According to PBEsol, tetragonal MgMnO$_2$ in #123 (remark: not the ground state) has a formation energy of -2.00 eV atom⁻¹.